HSE06 run on SnF2Br2 [Cmmm], +1.2% biaxial strain in the (010) plane finished: calculated band gap = 2.62 eV
HSE06@PBE run on Hf3ZrO8 [P-1], P-1 ordered phase, 41% dissimilar pairs finished: calculated band gap = 5.76 eV